## monoclinic Al3GaSnAs2Se (#8)
optB86b-vdW results
remark: doubtful: it includes the strain energy of another functional's geometry
Ga4SnAs2Se–Al4SnAs2Se mixing energy (I-42m endmembers as reference): -0.888 meV per atom